Computed values

Compound & Space group & System & Method & Result \\
\hline
Sc$_3$InAl$_2$N$_6$ & Pm & $\mathrm{Ca_{Sc}}$ (site 2 of 3), 1-in-12 replacement & DFT (r2SCAN) & unit-cell parameter a 5.365 Å; length of lattice vector b 3.117 Å; unit cell dimension c 7.659 Å; avg. dopant–NN distance (6 neighbors) 2.354 Å; per-atom volume change ΔV/V$_0$ 0.965 % \\
RhBiS$_2$ & R-3m & $\mathrm{Mn_{Rh}}$, x_Mn = 14.3% & DFT (r2SCAN) & unit-cell parameter a 3.533 Å; unit cell dimension c 24.29 Å; avg. dopant–NN distance (6 neighbors) 2.412 Å; per-atom volume change ΔV/V$_0$ 0.388 % \\
CuInS2 & R3m & P substituting for S (next to 1 Cu and 3 In), 1 in 14 & DFT (r2SCAN) & unit-cell parameter a 3.908 Å; unit cell dimension c 19.30 Å; avg. dopant–NN distance (4 neighbors) 2.433 Å; per-atom volume change ΔV/V$_0$ 0.180 % \\
CsCl-type cobalt monosilicide & - & $\mathrm{Cu_{Co}}$, 1-in-16 replacement & DFT (r2SCAN) & unit-cell parameter a 2.770 Å; avg. dopant–NN distance (8 neighbors) 2.424 Å; per-atom volume change ΔV/V$_0$ 0.646 % \\
indium antimonide-IV & Cmcm & - & DFT-PBEsol & unit-cell parameter a 5.976 Å; length of lattice vector b 6.282 Å; unit cell dimension c 17.32 Å \\
PdNiCuSn & I-4m2 & - & DFT (r2SCAN) & unit-cell parameter a 3.935 Å; unit cell dimension c 7.328 Å \\
Ca$_6$AgGa$_5$ & Cmmm & - & DFT (r2SCAN) & unit-cell parameter a 5.194 Å; length of lattice vector b 15.59 Å; unit cell dimension c 7.240 Å \\
NbAu & Cmme & - & DFT (r2SCAN) & unit-cell parameter a 3.663 Å; length of lattice vector b 4.328 Å; unit cell dimension c 8.913 Å \\
Mo2AsS2 & P-1 & - & DFT (r2SCAN) & unit-cell parameter a 3.200 Å; length of lattice vector b 6.324 Å; unit cell dimension c 8.764 Å \\
TaW$_2$MoP$_4$ & P-6m2 & - & DFT (r2SCAN) & unit-cell parameter a 3.253 Å; unit cell dimension c 12.88 Å \\
Y$_4$CuZn$_2$Ga & R-3m & - & DFT (r2SCAN) & unit-cell parameter a 5.009 Å; unit cell dimension c 24.57 Å; density 5.784 g/cm^3; nearest-neighbor distance averaged over all atoms 3.030 Å; minimum atomic pair distance r$_{min}$ 3.022 Å \\
Hf$_3$Rh$_2$In$_3$ & P31m & $\mathrm{Ga_{In}}$, 1-in-18 replacement & DFT (r2SCAN) & unit-cell parameter a 7.408 Å; unit cell dimension c 3.278 Å; avg. dopant–NN distance (12 neighbors) 3.050 Å; per-atom volume change ΔV/V$_0$ -0.524 % \\
HfNbN2 & Pbcm & - & DFT (r2SCAN) & unit-cell parameter a 6.114 Å; length of lattice vector b 5.289 Å; unit cell dimension c 5.509 Å \\
Ba$_4$Pd$_3$Cu & Pmm2 & - & DFT (r2SCAN) & unit-cell parameter a 4.466 Å; length of lattice vector b 4.670 Å; unit cell dimension c 11.94 Å \\
rock-salt gallium telluride & - & $\mathrm{Si_{Ga}}$, 1-in-27 replacement & DFT (r2SCAN) & unit-cell parameter a 5.865 Å; avg. dopant–NN distance (6 neighbors) 2.881 Å; per-atom volume change ΔV/V$_0$ -0.144 % \\
KScTi$_2$O$_6$ & C2/c & $\mathrm{Cd_{Sc}}$, 1-in-4 replacement & DFT (r2SCAN) & unit-cell parameter a 9.322 Å; length of lattice vector b 11.67 Å; unit cell dimension c 6.412 Å; avg. dopant–NN distance (4 neighbors) 2.133 Å; per-atom volume change ΔV/V$_0$ 0.875 % \\